Calculated properties

[PBEsol ΔSCF on r2SCAN+rVV10 geometries] hydroxylated m-HfO₂(1̄11) with terminal and bridging OH coverages of 2.3 and 2.3 nm⁻², surface Hf atom (bonded to 6 O, and to O of the adsorbate; 1.5 Å below the adsorbate-free surface's top heavy atom; one of 2 alike) beside intact adsorbed acetylacetone (enol), coverage 0.76 × 10¹⁴ cm⁻² (remark: its lab check passed, but had no case like this; at best metastable, as a reacted form is lower; a bond of the surface opens; less sure for a transition metal in a compound): Hf 4f7/2 CLS relative to the substrate component = 0.03 eV
[scalar-relativistic r2SCAN] single gas-phase pair of neutral Co and Ba atoms, zero of energy at infinitely separated atoms, lowest electronic state obtained (remark: not checked against measurements; r2SCAN's free Co atom has a configuration that isn't the lowest in CCSD(T)): interatomic potential energy U(r) at r = 1.6 Å = 4.719 eV, interatomic potential energy U(r) at r = 1.8 Å = 0.046 eV, interatomic potential energy U(r) at r = 2 Å = -1.161 eV, interatomic potential energy U(r) at r = 2.2 Å = -1.830 eV